compound; case; theory; average AIM (Bader) charge of Er [e]; average AIM (Bader) charge of Zr [e]; average AIM (Bader) charge of O [e]
ZrO₂:Er (Pca2₁, 6.25% cation-site substitution, 1.56% of O sites vacant for charge balance); polar-phase (111) in-plane lattice, ε∥ = -2%, this phase in its lowest-energy epitaxial orientation, single quasirandom Zr₃₀Er₂O₆₃ supercell; r2SCAN+rVV10; 2.19; 2.68; -1.35